{"formula": "Pt2AgCu5", "sg": "Cmmm", "case": "-0.75% biaxial strain in the (010) plane", "xc": "GGA-PBEsol", "strain energy [meV/atom]": 0.899, "mean in-plane stress σ∥ (positive = tensile) [GPa]": -1.160}
{"formula": "orthorhombic AlLaO3", "sg": "Imma, orthorhombic", "case": "+2% [001] uniaxial strain", "xc": "MACE-MPA-0+D3(BJ) (machine-learned potential)", "strain energy [meV/atom]": 4.226, "uniaxial stress (+ tensile, − compressive) [GPa]": 6.155}
{"formula": "trigonal ordered AlAs0.5Sb0.5", "sg": "P3m1, trigonal", "case": "+2% [1-100] uniaxial strain", "xc": "PET-OMAD-S+D3(BJ) (machine-learned potential)", "strain energy [meV/atom]": 2.534, "uniaxial stress (+ tensile, − compressive) [GPa]": 1.617}
{"formula": "GaAlBi2", "sg": "P-4m2", "case": "-2% uniaxial strain along [001]", "xc": "DFT-LDA", "strain energy [meV/atom]": 1.685, "uniaxial stress (+ tensile, − compressive) [GPa]": -0.889}
{"formula": "wurtzite GaP", "case": "sheared by +3.6% between the [0001] and [11-20] axes", "xc": "GGA-PBEsol", "strain energy [meV/atom]": 3.457, "tangential stress [GPa]": 1.531}
{"formula": "monoclinic In6Se7", "sg": "P21/m, monoclinic", "case": "biaxially strained by +2.4% in the (001) plane", "xc": "GGA-PBEsol", "strain energy [meV/atom]": 6.286, "mean in-plane stress σ∥ (positive = tensile) [GPa]": 1.609}
{"formula": "rhombohedral ordered Cs0.5Na0.5F", "sg": "R-3m, rhombohedral", "case": "+1.5% biaxial strain in (0001), no Poisson relaxation", "xc": "revPBE", "strain energy [meV/atom]": 1.432, "mean in-plane stress σ∥ (positive = tensile) [GPa]": 0.731}
{"formula": "orthorhombic ordered Mo0.75W0.25Se2", "sg": "Pmm2, orthorhombic", "case": "biaxially strained by -1.5% in the (010) plane", "xc": "CHGNet 0.3.0+D3(BJ) (machine-learned potential)", "strain energy [meV/atom]": 6.865, "mean in-plane stress σ∥ (positive = tensile) [GPa]": -3.579}
{"formula": "orthorhombic BaH2Te2Ti", "sg": "Pmm2, orthorhombic", "case": "biaxially strained by +0.75% in the (100) plane", "xc": "GGA-PBE", "strain energy [meV/atom]": 0.866, "mean in-plane stress σ∥ (positive = tensile) [GPa]": 0.955}
{"formula": "orthorhombic ordered AlP0.75As0.25", "sg": "Amm2, orthorhombic", "case": "+1.2% [010] uniaxial strain", "xc": "GFN1-xTB (tight binding)", "strain energy [meV/atom]": 0.893, "uniaxial stress (+ tensile, − compressive) [GPa]": 1.094}
{"formula": "cubic Cr4CuS8V", "sg": "F-43m, cubic", "case": "biaxially strained by +3% in the (001) plane", "xc": "MACE-MPA-0 (machine-learned potential)", "remark": "not the ground state", "strain energy [meV/atom]": 10.71, "mean in-plane stress σ∥ (positive = tensile) [GPa]": 3.216}
{"formula": "monoclinic Ge2N8Si2SnZr", "sg": "Pm, monoclinic", "case": "+3% biaxial strain in (010), no Poisson relaxation", "xc": "PET-OMAD-S (machine-learned potential)", "strain energy [meV/atom]": 25.60, "mean in-plane stress σ∥ (positive = tensile) [GPa]": 10.27}
{"formula": "monoclinic Co3Ni2Si10", "sg": "C2/m, monoclinic", "case": "-3% [010] uniaxial strain", "xc": "MACE-MPA-0 (machine-learned potential)", "strain energy [meV/atom]": 6.926, "uniaxial stress (+ tensile, − compressive) [GPa]": -5.363}
{"formula": "orthorhombic ordered Ba0.5Sr0.5FCl", "sg": "Imma, orthorhombic", "case": "+1% axial strain along [010] at fixed cross-section", "xc": "PET-MAD-S 1.6 (machine-learned potential)", "strain energy [meV/atom]": 0.522, "uniaxial stress (+ tensile, − compressive) [GPa]": 0.756}
{"formula": "ordered InSe0.5S0.5", "case": "sheet, both in-plane lattice constants changed by +2.4%", "xc": "r²SCAN", "strain energy [meV/atom]": 9.043, "mean in-plane 2D stress (positive = tensile) [N/m]": 1.729}
{"formula": "hexagonal C3Hf2Mo", "sg": "P63mc, hexagonal", "case": "+1.5% [11-20] uniaxial strain", "xc": "PET-OMat-S (machine-learned potential)", "strain energy [meV/atom]": 0.905, "uniaxial stress (+ tensile, − compressive) [GPa]": 1.272}